Simulation summary

cubic Y₂O₃, (Al_Y–Ge_Y) defect complex, defect charge -1, C1 point symmetry
functional: r2SCAN meta-GGA
average distance between the defect Al atom and 3 neighboring O atoms: 1.824 Å
net μ_spin: 0 μB